First-principles data

1. Cs2IBr3F2 (I4mm, tetragonal): HSE06 hybrid DFT mixing energy relative to CsI2F and CsBr2F in the P4/mmm structure -29.13 meV per atom